Calculated properties

P63/mmc Re(10-11) on I23 Bi12GeO20(110) was studied in r²SCAN+rVV10 (remark: this method failed a lab check: work of separation), where its W_sep equals 2.43 J m⁻². the rhombohedral Pt₃Te₄(0001)/orthorhombic YAlO₃(110) interface was studied in r²SCAN+rVV10 (remark: this method failed a lab check: work of separation), where its W_sep equals 0.41 J m⁻². Within HSE06+SOC, the AlGaAs (Al content 43.75%)/InGaP (In content 43.75%) heterojunction on GaAs(001) is found to have a conduction band step from Al₀.₄₃₇₅Ga₀.₅₆₂₅As to In₀.₄₃₇₅Ga₀.₅₆₂₅P of -0.182 eV, a valence band step from In₀.₄₃₇₅Ga₀.₅₆₂₅P to Al₀.₄₃₇₅Ga₀.₅₆₂₅As of 0.221 eV, a computed energy gap of Al₀.₄₃₇₅Ga₀.₅₆₂₅As of 1.916 eV and a computed energy gap of In₀.₄₃₇₅Ga₀.₅₆₂₅P of 1.955 eV. Within r²SCAN with HSE06 band edges, NiGe on Si(001) is found to have an n-type Schottky barrier of 0.56 eV and a p-type Schottky barrier of 0.56 eV. tetragonal Ba₄Sb₂O(001) on monoclinic AlNbO₄(201̄) was studied in r²SCAN+rVV10 with HSE06 band edges, where its valence band step from AlNbO₄ to Ba₄Sb₂O equals 4.57 eV and its conduction band step from AlNbO₄ to Ba₄Sb₂O equals 0.41 eV. a Be contact on ZnO(101̄0) was studied in r²SCAN with HSE06 band edges (remark: this method failed its lab check), where its n-type Schottky barrier equals -0.31 eV and its p-type Schottky barrier equals 2.81 eV. Within r²SCAN+rVV10, I4/mmm HfH2(101) on Fd-3m C(100) is found to have a d_min (film–substrate) of 2.09 Å and an interface dipole Δ of -1.77 eV. the cubic ScPtSb(100)/cubic BaZrO₃(100) interface was studied in r²SCAN+rVV10, where its W_sep equals 1.10 J m⁻², its d_min (film–substrate) equals 2.14 Å and its interface dipole Δ equals 1.87 eV.